DFT results

ωB97M-V//ωB97X-D3(BJ) predicts that the gas-phase dissociation GaH(NH3)⁺ → Ga(NH3)⁺ + H (remark: not checked against measurements) has an energy change on dissociation at 0 K of 0.75 eV.